Simulation summary

IrRuY in Imma, biaxially strained by +1.5% in the (001) plane | r²SCAN | atomic volume: 17.9 A^3/atom
Sn₂CdPbSe₄ in Pmmm | r²SCAN | atomic volume: 26.7 A^3/atom
Rh₄TiHf₃Sb₄ in P-43m | GGA-PBEsol (remark: doubtful) | mean electronic dielectric constant ε∞: 16.65 | directionally averaged long-wavelength refractive index: 4.081
InAl4P3As2 in R3m, at 1.5 GPa | GFN1-xTB (tight binding) | atomic volume: 22.0 A^3/atom